Within r2SCAN meta-GGA, Zn3N2 (zinc nitride) [Pnma, orthorhombic] is found to have a magnetic moment of 0.0 Bohr magnetons per atom.